| crystal | symmetry | theory | result | experiment |
|---|---|---|---|---|
| GeSi2O6 | C2 | r2SCAN | calculated density 3.19 g/cc; formation energy ΔE_cp relative to the most competing phases 32 meV atom⁻¹; crystal binding energy relative to isolated atoms 5.95 eV per atom | - |
| LiSGaF (LiSrGaF6) | - | r²SCAN+rVV10 | calculated density 3.95 g/cc; formation energy ΔE_cp relative to the most competing phases 0 meV atom⁻¹; crystal binding energy relative to isolated atoms 4.80 eV per atom | - |
| SnOBr2 | Immm, orthorhombic | r²SCAN+rVV10 | calculated density 5.12 g/cc; formation energy ΔE_cp relative to the most competing phases 234 meV atom⁻¹; crystal binding energy relative to isolated atoms 3.28 eV per atom | - |
| Rb10CdBr12F48 | P422, tetragonal | r²SCAN+rVV10 | calculated density 3.61 g/cc; formation energy ΔE_cp relative to the most competing phases 14 meV atom⁻¹; crystal binding energy relative to isolated atoms 2.69 eV per atom | - |
| ScAlN2 | P3m1, trigonal | r2SCAN | calculated density 3.66 g/cc | - |
| CsCu2Cl3 | Cmcm, orthorhombic | r2SCAN | calculated density 3.83 g/cc; crystal binding energy relative to isolated atoms 3.23 eV per atom | - |
| RbCuTe | P63/mmc | r²SCAN+rVV10 | calculated density 5.07 g/cc; formation energy ΔE_cp relative to the most competing phases 11 meV atom⁻¹; crystal binding energy relative to isolated atoms 3.17 eV per atom | - |
| cubic boron phosphide | - | r2SCAN | calculated density 2.97 g/cc; formation energy ΔE_cp relative to the most competing phases -294 meV atom⁻¹; crystal binding energy relative to isolated atoms 5.27 eV per atom | density 2.97 g/cm³ (sphalerite, theoretical (X-ray) density), cohesive energy 229 kcal/mol (four-coordinate structure) |
| ScTaSn | I4/mmm, tetragonal | r2SCAN | calculated density 8.88 g/cc; formation energy ΔE_cp relative to the most competing phases 73 meV atom⁻¹; crystal binding energy relative to isolated atoms 5.49 eV per atom; density of states at the Fermi level 0.92 per eV per atom | - |
| ZrTaTe6 | Pm, monoclinic | r²SCAN+rVV10 | calculated density 7.62 g/cc; formation energy ΔE_cp relative to the most competing phases 26 meV atom⁻¹; crystal binding energy relative to isolated atoms 4.23 eV per atom; density of states at the Fermi level 0.25 per eV per atom | - |
| CaAlGe | P63mc | PBEsol | calculated density 3.44 g/cc; density of states at the Fermi level 0.35 per eV per atom | - |
| Rb2AgSbI6 | R-3, rhombohedral | r²SCAN+rVV10 | calculated density 4.74 g/cc; formation energy ΔE_cp relative to the most competing phases 23 meV atom⁻¹; crystal binding energy relative to isolated atoms 2.52 eV per atom | - |
| potassium triselenide (K2Se3) | Cmc2_1, orthorhombic | r²SCAN+rVV10 | calculated density 3.51 g/cc; formation energy ΔE_cp relative to the most competing phases -40 meV atom⁻¹; crystal binding energy relative to isolated atoms 2.95 eV per atom | density 3.31 g/cm³ (directly measured, not X-ray density) |
| BiHgSbS4 | Cm, monoclinic | r²SCAN+rVV10 | calculated density 6.06 g/cc; formation energy ΔE_cp relative to the most competing phases 51 meV atom⁻¹; crystal binding energy relative to isolated atoms 2.93 eV per atom | - |
| Ba2RhPaO6 | Fm-3m, cubic | r2SCAN | calculated density 7.88 g/cc; formation energy ΔE_cp relative to the most competing phases -46 meV atom⁻¹; crystal binding energy relative to isolated atoms 6.23 eV per atom | - |
| SrHfS3 | Pnma | r²SCAN+rVV10 | calculated density 5.37 g/cc; formation energy ΔE_cp relative to the most competing phases -42 meV atom⁻¹; crystal binding energy relative to isolated atoms 5.69 eV per atom | - |